Calculated properties

Calculations on the point defect Mo_{Ga} in gallium arsenide (charge +1, 2 unpaired electrons) with hybrid DFT (HSE06) (remark: from a small supercell, whose images affect the defect strongly) yield a distance from Mo to As (the 4 nearest As) of 2.47 Å and a stretching force constant between Mo and As (the 4 nearest As) of 8.6 eV/Å².
Calculations on the point defect Mo_{B} in cubic boron arsenide (charge -1) with hybrid DFT (HSE06) (remark: from a small supercell, whose images affect the defect strongly) yield a distance from Mo to As (the 4 nearest As) of 2.31 Å and a stretching force constant between Mo and As (the 4 nearest As) of 17.8 eV/Å².